DFT results

| Compound | Space group | Case | Method | Remark | Result |
|---|---|---|---|---|---|
| SnPt3Se8 | - | 2D sheet | DFT (PBEsol) | - | mean distance to the closest neighbouring atom 2.520 Å; distance between the outermost atomic planes 2.788 Å; unit cell dimension a 7.451 Å; average Pt-site bond length (6 nearest neighbors) 2.505 Å |
| InCu3O2 | P2 | (001) plane strained biaxially by +2.4% | DFT (PBE) | - | elastic strain energy 1.284 meV atom⁻¹; mean in-plane stress σ_∥ (positive = tensile) 0.655 GPa |
| BaSnSO6 | F-43m | - | DFT-LDA | doubtful | near-Fermi-level density of states (DOS, window half-width ≈ 0.2 eV) 0.331 states/eV per atom |
| ordered AlAs0.25Sb0.75 | Cm | (010) plane strained biaxially by -1.5% | DFT (PBEsol) | - | conduction-band effective mass 0.27 m₀ |
| TiVO4 | Cmmm | -2% [001] uniaxial strain | DFT (PBEsol) | - | near-Fermi-level density of states (DOS, window half-width ≈ 0.2 eV) 0.444 states/eV per atom; spin polarization near E_F 95.57 %; highest spin moment of any atom 0.933 μ_B |
| Mo3CrN4 | P-6m2 | -0.8% biaxial strain in the (0001) plane | r2SCAN+SOC | - | near-Fermi-level density of states (DOS, window half-width ≈ 0.2 eV) 0.488 states/eV per atom; elastic strain energy 2.754 meV atom⁻¹; mean in-plane stress σ_∥ (positive = tensile) -6.018 GPa |
| WVS2Se2 | P3m1 | on the lattice of WMoS2Se2 | vdW-DF2 | - | total magnetic moment per atom 0.15 Bohr magnetons per atom |
| Ga2NP | P3m1 | -3% biaxial strain in the (0001) plane | DFT (PBE) | - | volume 15.4 Å³/atom |